Task: estimate the GGA-PBEsol result for the (010) face of MnNi<sub>5</sub> (space group Cmmm) (slab thickness = 10.5 Å).
Answer: mean distance to the nearest neighbour 2.424 Å, distance between the film's outermost nuclei 8.591 Å and shortest distance between two atoms 2.404 Å

Q: What does GGA-PBEsol give for a (101) film of MoSi2 (about 12 Å thick, with Al for the outermost Si)?
A: The mean distance to the nearest neighbour is 2.560 Å, the height between the outermost atoms is 10.87 Å and the distance from a replaced site to the nearest atom of the rest of the film is 2.609 Å.

Q: What does GGA-PBEsol give for the (110) face of FeNi<sub>2</sub> (space group I4/mmm) (slab thickness = 5.2 Å)?
A: The mean distance to the nearest neighbour is 2.430 Å, the distance between the film's outermost nuclei is 3.520 Å and the shortest distance between two atoms is 2.420 Å.

Task: estimate the r²SCAN+D3(BJ) result for a two-dimensional (2D) nanosheet of Mo<sub>2</sub>ReSSe<sub>5</sub> (space group Cm) (2-layer).
Answer: mean distance to the nearest neighbour 2.454 Å, height between the outermost atoms 9.808 Å and mean spacing of the layers 6.410 Å

Task: estimate the r2SCAN meta-GGA result for the (010) face of Y<sub>2</sub>FeNiGe<sub>4</sub> (space group Amm2) (slab thickness = 10.2 Å).
Answer: mean distance to the nearest neighbour 2.512 Å, distance between the film's outermost nuclei 9.048 Å and shortest distance between two atoms 2.259 Å

Q: What does r2SCAN meta-GGA give for the (100) surface of ZrPd2Cu (space group Pmmn) (4.6 Å film)?
A: The mean distance to the nearest neighbour is 2.620 Å, the distance between the film's outermost nuclei is 2.934 Å and the shortest distance between two atoms is 2.582 Å.

Q: What does GGA-PBEsol give for the (001) face of SrI2-type EuI<sub>2</sub> (slab thickness = 8.1 Å)?
A: The mean distance to the nearest neighbour is 3.103 Å, the distance between the film's outermost nuclei is 6.563 Å and the shortest distance between two atoms is 3.046 Å.

Q: What does r2SCAN meta-GGA give for the (110) face of Ti<sub>4</sub>AgZn (space group P4/mmm) (slab thickness = 4.2 Å)?
A: The mean distance to the nearest neighbour is 2.659 Å, the distance between the film's outermost nuclei is 3.311 Å and the shortest distance between two atoms is 2.622 Å.

Task: estimate the r2SCAN meta-GGA result for the (11-20) face of Co<sub>3</sub>Cu (space group R-3m) (slab thickness = 7.4 Å).
Answer: mean distance to the nearest neighbour 2.372 Å, distance between the film's outermost nuclei 6.131 Å and shortest distance between two atoms 2.327 Å

Q: What does r2SCAN meta-GGA give for the (0001) surface of MoIr3 (space group P63/mmc) (6.6 Å film)?
A: The mean distance to the nearest neighbour is 2.643 Å, the distance between the film's outermost nuclei is 4.288 Å and the shortest distance between two atoms is 2.633 Å.

Task: estimate the r2SCAN meta-GGA result for the (11-20) face of SrCa<sub>3</sub>Cu<sub>4</sub> (space group P3m1) (slab thickness = 10.4 Å).
Answer: mean distance to the nearest neighbour 2.692 Å, distance between the film's outermost nuclei 8.639 Å and shortest distance between two atoms 2.360 Å

Task: estimate the r2SCAN meta-GGA result for the (100) face of LaPtGa<sub>3</sub> (space group I4mm) (slab thickness = 10.8 Å).
Answer: mean distance to the nearest neighbour 2.653 Å, distance between the film's outermost nuclei 9.102 Å and shortest distance between two atoms 2.461 Å

Task: estimate the HSE06 hybrid DFT result for the (11-20) face of CsKCd<sub>2</sub>P<sub>2</sub> (space group P-3m1) (slab thickness = 6.6 Å).
Answer: mean distance to the nearest neighbour 2.771 Å, distance between the film's outermost nuclei 5.479 Å and shortest distance between two atoms 2.406 Å

Task: estimate the r2SCAN meta-GGA result for the (11-20) surface of Sc3O (space group P6322) (11.1 Å film).
Answer: mean distance to the nearest neighbour 2.176 Å, distance between the film's outermost nuclei 10.05 Å and shortest distance between two atoms 2.045 Å

Q: What does GGA-PBEsol give for the (100) face of USiS (space group P4/nmm) (slab thickness = 9.3 Å)?
A: The mean distance to the nearest neighbour is 2.594 Å, the distance between the film's outermost nuclei is 7.597 Å and the shortest distance between two atoms is 2.478 Å.

Task: estimate the GGA-PBEsol result for the (10-10) surface of Mn2Ga2Ge (space group P-3m1) (3.5 Å film).
Answer: mean distance to the nearest neighbour 2.449 Å, distance between the film's outermost nuclei 2.324 Å and shortest distance between two atoms 2.428 Å

Q: What does HSE06 hybrid DFT give for the (001) face of K<sub>2</sub>RuBr<sub>6</sub> (space group C2/m) (slab thickness = 11.8 Å)?
A: The mean distance to the nearest neighbour is 2.686 Å, the distance between the film's outermost nuclei is 9.534 Å and the shortest distance between two atoms is 2.433 Å.

Task: estimate the r²SCAN+D3(BJ) result for a two-dimensional (2D) nanosheet of WReSe<sub>4</sub> (space group Pmmn) (3-layer).
Answer: mean distance to the nearest neighbour 2.504 Å, height between the outermost atoms 16.65 Å and mean spacing of the layers 6.558 Å

Q: What does HSE06 hybrid DFT give for the (010) face of BaPb<sub>4</sub>Se<sub>5</sub> (space group Immm) (slab thickness = 12.4 Å)?
A: The mean distance to the nearest neighbour is 2.890 Å, the distance between the film's outermost nuclei is 9.976 Å and the shortest distance between two atoms is 2.819 Å.

Q: What does GGA-PBEsol give for a thin (110)-oriented layer of IrCoAl<sub>2</sub> (roughly 10 Å in thickness, outermost Al sites occupied by Si)?
A: The mean distance to the nearest neighbour is 2.453 Å, the height between the outermost atoms is 8.433 Å and the distance from a replaced site to the nearest atom of the rest of the film is 2.405 Å.

Task: estimate the r2SCAN meta-GGA result for the (100) surface of YRhAu2 (space group I-4m2) (12.5 Å film).
Answer: mean distance to the nearest neighbour 2.833 Å, distance between the film's outermost nuclei 10.69 Å and shortest distance between two atoms 2.747 Å

Q: What does r2SCAN meta-GGA give for the (10-10) face of LaAu<sub>2</sub>In (space group P6<sub>3</sub>/mmc) (slab thickness = 12.5 Å)?
A: The mean distance to the nearest neighbour is 2.923 Å, the distance between the film's outermost nuclei is 10.95 Å and the shortest distance between two atoms is 2.833 Å.

Task: estimate the r2SCAN meta-GGA result for the (110) surface of VAu8 (space group I4/mmm) (12.3 Å film) (remark: not the ground state).
Answer: mean distance to the nearest neighbour 2.829 Å, distance between the film's outermost nuclei 10.35 Å and shortest distance between two atoms 2.800 Å

Task: estimate the GGA-PBEsol result for the (110) face of InAlS<sub>2</sub> (space group C2/m) (slab thickness = 10.1 Å).
Answer: mean distance to the nearest neighbour 2.329 Å, distance between the film's outermost nuclei 9.049 Å and shortest distance between two atoms 2.142 Å

Q: What does r2SCAN meta-GGA give for the (110) surface of Co3Zn (space group P4/mmm) (8.9 Å film)?
A: The mean distance to the nearest neighbour is 2.454 Å, the distance between the film's outermost nuclei is 7.555 Å and the shortest distance between two atoms is 2.387 Å.

Task: estimate the r2SCAN meta-GGA result for the (100) face of HfTiBi (space group Pnma) (slab thickness = 10.9 Å).
Answer: mean distance to the nearest neighbour 2.801 Å, distance between the film's outermost nuclei 9.370 Å and shortest distance between two atoms 2.642 Å

Q: What does r2SCAN meta-GGA give for the (100) surface of CaIrNiP2 (space group I-4m2) (7.9 Å film)?
A: The mean distance to the nearest neighbour is 2.395 Å, the distance between the film's outermost nuclei is 6.355 Å and the shortest distance between two atoms is 2.228 Å.

Task: estimate the HSE06 hybrid DFT result for the (010) surface of Cs2AgCl7 (space group I4/mmm) (11.3 Å film).
Answer: mean distance to the nearest neighbour 2.576 Å, distance between the film's outermost nuclei 11.09 Å and shortest distance between two atoms 2.265 Å

Q: What does r2SCAN meta-GGA give for the (10-11) face of La<sub>4</sub>Ga<sub>2</sub>Al (space group R-3m) (slab thickness = 4.4 Å)?
A: The mean distance to the nearest neighbour is 2.991 Å, the distance between the film's outermost nuclei is 3.626 Å and the shortest distance between two atoms is 2.951 Å.

Task: estimate the r2SCAN meta-GGA result for the (0001) face of Ni<sub>2</sub>ZnAl<sub>2</sub> (space group P-3m1) (slab thickness = 14.6 Å).
Answer: mean distance to the nearest neighbour 2.412 Å, distance between the film's outermost nuclei 12.94 Å and shortest distance between two atoms 2.386 Å

Task: estimate the r2SCAN meta-GGA result for the (11-20) face of MgCd<sub>3</sub>ZnTe<sub>5</sub> (space group R3m) (slab thickness = 9.0 Å).
Answer: mean distance to the nearest neighbour 2.727 Å, distance between the film's outermost nuclei 7.488 Å and shortest distance between two atoms 2.593 Å

Task: estimate the HSE06+D3 result for a two-dimensional (2D) nanosheet of HfSn<sub>2</sub>Se<sub>6</sub> (space group P-31m) (layer number N = 1).
Answer: mean distance to the nearest neighbour 2.694 Å, height between the outermost atoms 3.129 Å and lattice constant a 6.590 Å